| Compound | Symmetry | System | Theory | Remark | Energy per atom referenced to the R3m atomic arrangement [meV/atom] |
|---|---|---|---|---|---|
| ZnHgSe2 | P-4m2 | Pm site ordering, fraction of unlike pairs = 67% | vdW-DF-cx | doubtful: it includes the strain energy of another functional's geometry | -13.58 |
| Pb7Se3Te4 | R-3m | R-3m site ordering, fraction of unlike pairs = 29% | MS2 | doubtful: it includes the strain energy of another functional's geometry | -0.034 |